DFT results

gas-phase dissociative ionization e⁻ + Si(vinyl)Cl2 → Si(vinyl)Cl + Cl⁺ + 2 e⁻ by ωB97M-V//ωB97X-D3(BJ) (remark: not checked against measurements) → thermochemical threshold energy at 0 K 16.11 eV
the gas-phase dissociative electron attachment e⁻ + GeClI3 → GeI3 + Cl⁻ by PBE0-D3(BJ)//ωB97X-D3(BJ) (remark: not checked against measurements) → thermochemical threshold energy at 0 K -0.09 eV
gas-phase dissociative electron attachment e⁻ + RhCp(NCMe) → Rh(NCMe) + Cp⁻, NCMe: acetonitrile by PBE0-D3(BJ)//ωB97X-D3(BJ) (remark: not checked against measurements) → thermochemical threshold energy at 0 K 1.31 eV
the gas-phase dissociative ionization e⁻ + InMe2F → InMeF + CH3⁺ + 2 e⁻ by ωB97M-V//ωB97X-D3(BJ) (remark: not checked against measurements) → thermochemical threshold energy at 0 K 12.43 eV
the gas-phase ion-pair formation e⁻ + GeCl3(NiPr2) → GeCl2(NiPr2)⁺ + Cl⁻ + e⁻ by PBE0-D3(BJ)//ωB97X-D3(BJ) (remark: not checked against measurements) → thermochemical threshold energy at 0 K 7.27 eV
gas-phase electron-impact dissociative ionization e + HC<sub>3</sub>N → NCCC⁺ + H + 2e, parent molecule: cyanoacetylene by r²SCAN-D4//ωB97X-D3(BJ) → thermochemical threshold energy at 0 K 16.98 eV
gas-phase ion-pair formation e⁻ + WOCl4(PMe3) → WOCl4⁻ + PMe3⁺ + e⁻ by PBE0-D3(BJ)//ωB97X-D3(BJ) (remark: not checked against measurements) → thermochemical threshold energy at 0 K 5.15 eV
gas-phase ion-pair formation e⁻ + GaMe(NCO) → GaMe⁺ + NCO⁻ + e⁻ by CCSD(T)//ωB97X-D3(BJ) (remark: not checked against measurements) → thermochemical threshold energy at 0 K 7.18 eV
dipolar dissociation (DD) channel e⁻ + GeCl<sub>2</sub>(NH<sub>2</sub>)<sub>2</sub> → Cl⁻ + [GeCl(NH<sub>2</sub>)<sub>2</sub>]⁺ + e⁻ (gas phase) by PBE0-D3(BJ)//ωB97X-D3(BJ) (remark: not checked against measurements) → thermochemical threshold energy at 0 K 7.39 eV
gas-phase dissociative electron attachment e⁻ + 4-ClC6H4NH2 → C6H5ClN⁻ (SMILES [NH]c1ccc(Cl)cc1) + H, parent molecule: 4-chloroaniline by B2GP-PLYP-D3(BJ)//ωB97X-D3(BJ) (remark: not checked against measurements) → thermochemical threshold energy at 0 K 1.99 eV
dipolar dissociation (DD) channel e⁻ + CuCl(OH<sub>2</sub>) → Cl⁻ + [Cu(OH<sub>2</sub>)]⁺ + e⁻ (gas phase) by PBE0-D3(BJ)//ωB97X-D3(BJ) (remark: not checked against measurements) → thermochemical threshold energy at 0 K 7.44 eV
the gas-phase ion-pair formation e⁻ + Rh(MeCp)(C2H4)2 → Rh(MeCp)(C2H4)⁻ + C2H4⁺ + e⁻ by r²SCAN-D4//ωB97X-D3(BJ) (remark: not checked against measurements) → thermochemical threshold energy at 0 K 10.98 eV
gas-phase dissociative ionization e⁻ + InHMeCl → InHCl + CH3⁺ + 2 e⁻ by r²SCAN-D4//ωB97X-D3(BJ) (remark: not checked against measurements) → thermochemical threshold energy at 0 K 12.56 eV
gas-phase negative ion formation via e⁻ + ZrCl<sub>3</sub>I → ZrCl<sub>3</sub>⁻ + I by B2GP-PLYP-D3(BJ)//ωB97X-D3(BJ) (remark: not checked against measurements; a ground state's spin is unsure; spin-contaminated) → thermochemical threshold energy at 0 K 2.26 eV
the gas-phase dissociative electron attachment e⁻ + CCl3O → COCl2⁻ + Cl, parent molecule: trichloromethoxy radical by PBE0-D3(BJ)//ωB97X-D3(BJ) (remark: not checked against measurements) → thermochemical threshold energy at 0 K -1.72 eV
gas-phase ion-pair formation e⁻ + CF2=CFCH=CH2 → CH2CHCFCF⁺ (rearranged) + F⁻ + e⁻, parent molecule: 1,1,2-trifluoro-1,3-butadiene by ωB97M-V//ωB97X-D3(BJ) (remark: not checked against measurements) → thermochemical threshold energy at 0 K 9.02 eV